Calculated properties

[r²SCAN] RuCo₈S₈ (space group #139): lattice constant a = 6.917 Å, lattice constant c = 9.786 Å
[r²SCAN] Ti₃NbN₄ (space group #221): lattice constant a = 4.285 Å